Computed values

AM05 run on disilicon carbide (Si2C) [I-4m2], V_Si (q = 0) defect (next to 4 C), Si-rich environment, 54 atoms per supercell (remark: doubtful: it includes the strain energy of another functional's geometry) finished: E_f = 3.3 eV
DFT (PBEsol) run on Rh2Co4Pt [R3m] finished: lattice constant a = 2.611 Å, lattice parameter c = 43.67 Å, crystallographic density D_x = 12.30 g/cm3, mean distance to the closest neighbouring atom = 2.489 Å, closest atom–atom distance = 2.412 Å
DFT (PBEsol) run on zinc telluride (ZnTe) [Pmmn], (0 1 0) facet, slab thickness = 13.2 Å finished: ionization potential (IP) = 5.1 eV [experiment: ZnTe (phase not stated): ionisation energy 5.76 eV (photothreshold)]
DFT (PBEsol) run on VCrPd6 [P4/mmm] finished: N(E) within ~0.4 eV of E_F = 1.025 states/eV per atom, spin polarization P close to the Fermi level = 54.17 %, largest single-site spin moment (m_max) = 3.114 μ_B